First-principles data

Q: What does LDA give for Rb2PbSe2O8 in R-3m (remark: without LO-TO splitting)?
A: The highest-frequency Γ mode without LO–TO splitting is 876 cm-1.